Ag2CdGeTeSe3 [Cm]
functional: r²SCAN+rVV10
slope of E_g versus pressure: 53.9 meV/GPa
theoretical slope of E_g versus the natural logarithm of volume: -2.49 eV
theoretical dE_g^dir/d ln V: -2.49 eV
B: 46.2 GPa

Sr₄HfO₆ [No. 167]
functional: r2SCAN
slope of E_g versus pressure: 7.8 meV/GPa
theoretical slope of E_g versus the natural logarithm of volume: -0.74 eV
B: 95.3 GPa